First-principles data

- beta-Sn (I41/amd), at 1.5 GPa: PBEsol relative volume change -2.480 %
- Co2ZrSi2 (I4/mmm), at 10 GPa: PBEsol relative volume change -4.430 %
- delafossite LaCuO2 (R-3m), under an applied pressure of 16 GPa: r²SCAN relative volume change -10.98 %
- LiBSiO4 (I-4), under an applied pressure of 5 GPa: PBEsol relative volume change -4.565 %
- omega-Ti, under an applied pressure of 3 GPa: PBEsol relative volume change -2.380 %
- Ti2AlC MAX phase (P63/mmc), at 15 GPa: PBEsol relative volume change -8.229 %
- LiBC (P63/mmc), at 3 GPa: PBEsol relative volume change -2.252 %
- hexagonal close-packed Ru, under an applied pressure of 9 GPa: PBEsol relative volume change -2.400 %